Simulation summary

Within HSE03+SOC, intermetallic IrCu7 (Fm-3m, no. 225) is found to have a D(E) averaged from about 0.2 eV below to about 0.2 eV above E_F of 0.322 states/eV per atom.